4H-SiC [P63mc], chromium atom occupying a silicon lattice site, 4H polytype, charge -2, spin 2, on the quasi-cubic site of Si, about C3v symmetry, nucleus: C with 4 Si at 1.86 to 1.90 Å, 4.78 Å from the atom with the most spin, mean of 6 alike | r²SCAN on HSE06 geometries (remark: in a test radical the isotropic part was over 25% off the all-electron value) | ¹³C isotropic hyperfine parameter a_iso: 4.51 MHz | axial component b of the carbon-13 hyperfine tensor (A∥ = a + 2b): 0.39 MHz